First-principles data

## La6Al2CO (space group Fm-3m)
AM05 results
remark: doubtful: it includes the strain energy of another functional's geometry
La3AlC–La3AlO mixing energy (Pm-3m endmembers as reference): -35.87 meV/atom